When neutral interstitial Ta in Zr$_{2}$TaSe$_{5}$Te (space group P1) (calculated in a cell of 36 atoms) is calculated with r2SCAN+rVV10, the N(E) within ~0.4 eV of E$_{F}$ is 0.408 states/eV per atom.
We ran r²SCAN on substitutional Ta on the Ti site in ordered Hf$_{0.5}$Ti$_{0.5}$Ge$_{2}$ (space group C2/m) (1 out of 6) and found that its N(E) within ~0.4 eV of E$_{F}$ is 0.481 states/eV per atom.
When a neutral Pt vacancy (12-fold site) in CoPt4Ni3Si4 (space group Pm) (24-atom cell) is calculated with optB88-vdW, the N(E) within ~0.4 eV of E$_{F}$ is 0.326 states/eV per atom.
When Sc$_{2}$Pt$_{5}$Zn (space group Pbam) is calculated with r²SCAN, the N(E) within ~0.4 eV of E$_{F}$ is 0.151 states/eV per atom.
We ran PBEsol on Pd$_{2}$AuAgSn$_{4}$ (space group P-3m1) and found that its N(E) within ~0.4 eV of E$_{F}$ is 0.407 states/eV per atom.
When HfZr$_{5}$N$_{6}$ (space group P-6m2) is calculated with SG4, the N(E) within ~0.4 eV of E$_{F}$ is 0.256 states/eV per atom.
When a neutral vacant Pd site in La$_{2}$PdAs (space group Cmcm) (calculated in a cell of 32 atoms) is calculated with r²SCAN, the N(E) within ~0.4 eV of E$_{F}$ is 0.604 states/eV per atom.
When Sr$_{3}$MgPd$_{3}$ (space group Cmcm) is calculated with vdW-DF2, the N(E) within ~0.4 eV of E$_{F}$ is 0.450 states/eV per atom.